First-principles data

(010) ordered Sc₀.₅Ga₀.₅N surface (Pmmn, orthorhombic), 9.0 Å film; MACE-MPA-0 (machine-learned potential); γ_surf 0.89 J m⁻²
Pt₃Se₄Te₂ (P3m1, trigonal), I substituting for Te (I_Te) (site 1 of 2), 1 in 8; PBE; electronic DOS in a window of about ±0.4 eV centered on the Fermi energy 0.335 states/eV per atom
ordered In₀.₈Al₀.₂P₀.₂As₀.₈ (Cm, monoclinic), neutral vacant In site (Va_In) (site 3 of 4), 30-atom cell; WC (remark: doubtful: the moment doesn't fit the electron count, so bands are partly filled on this k-mesh); net spin magnetic moment per cell 0.697 μ_B; maximum local spin moment 0.220 μ_B
carobbiite (potassium fluoride), (001) slab, 13.5 Å film; PET-OMAD-S (machine-learned potential); γ_surf 0.19 J m⁻²
CoAgAl4 (R-3m), (11-20) surface, 4.1 Å film; PBE; average nearest-neighbor distance 2.409 Å; separation of the film's two opposite outermost atomic planes 2.899 Å; shortest interatomic distance d_min 2.300 Å
Ti₂CuAl (Cmmm, orthorhombic); PBEsol; electronic DOS in a window of about ±0.4 eV centered on the Fermi energy 0.976 states/eV per atom
skutterudite LaOs₄As₁₂, Ge substituting for As (Ge_As), 1 in 24; r²SCAN; electronic DOS in a window of about ±0.4 eV centered on the Fermi energy 0.368 states/eV per atom
W3MoSi8 (Immm), (010) surface, 3.9 Å film; PBE; γ_surf 2.36 J m⁻²
ordered Al₀.₇₅In₀.₂₅Sb (P4̄3m, cubic); PBEsol; highest Gamma-point phonon wavenumber of the calculated cell 319.9 cm^-1; alloy formation enthalpy from the F4̄3m parent compounds AlSb and InSb 5.542 meV atom⁻¹
(100) Ta₂Ga₃ surface (P4/m, tetragonal), 22.1 Å film; PET-OMat-S (machine-learned potential); γ_surf 1.44 J m⁻²
In2SeTe, sheet; r²SCAN (remark: doubtful); E_vac − E_VBM 5.70 eV
manganese selenate (Cmcm, orthorhombic); RPBE (remark: not the ground state); calculated largest gap near E_F 0.293 eV; calculated HOMO-LUMO energy gap ΔE_HL 0.293 eV